DFT results

formula	symmetry	system	functional	remark	result
low-cristobalite AlPO$_{4}$	-	-	r2SCAN	-	energy relative to the P6422 phase -3.65 meV/atom
In$_{2}$Co$_{2}$Pd$_{3}$	C2/m, No. 12	+1.5% biaxial strain parallel to (100)	MVS	-	spin polarization ratio near the Fermi energy -58.23 %; maximum local spin moment 1.978 μB
Cu$_{4}$AuCa$_{2}$As$_{3}$	P-4m2, No. 115	-1.2% biaxial strain parallel to (001)	r2SCAN	doubtful	strain energy per atom 1.583 meV/atom
ordered Mo$_{0.5}$W$_{0.5}$Al$_{5}$	P312, No. 149	-	r2SCAN	-	bulk elastic modulus 137 GPa
Hf$_{7}$Te	Fm-3m, No. 225	-	PBEsol	without LO-TO splitting	highest optical phonon frequency at Γ 158 cm^-1
Ta$_{3}$HfBe$_{8}$	Fmmm, No. 69	-	LAK	-	DOS within ~0.4 eV of E$_{F}$ 0.311 states/eV per atom
MnCu4Al5	P4/mmm	-	r2SCAN	-	net spin moment 0.23 μB per atom
CO$_{2}$	Pbcn, No. 60	under an applied pressure of 1.5 GPa	SCAN0	-	calculated E$_{g}$ (direct) 9.492 eV
SnGeS$_{3}$	P-31m, No. 162	-	HSE06	-	DOS within ~0.2 eV of E$_{F}$ 0.314 states/eV per atom
AlCuAgMn	F-43m, No. 216	+2% (001) biaxial strain, out-of-plane dimension fixed	LDA	-	calculated bandgap energy 0.00 eV
RhMoTi$_{2}$	Fm-3m, No. 225	-	AM05	-	DOS within ~0.2 eV of E$_{F}$ 0.936 states/eV per atom; average v$_{F}$ 3.456 10⁵ m/s
Al$_{3}$Fe$_{2}$Mn	P4/mmm, No. 123	-	PBEsol	-	lowest optical phonon frequency at Γ (imaginary shown as negative) 173.7 cm^-1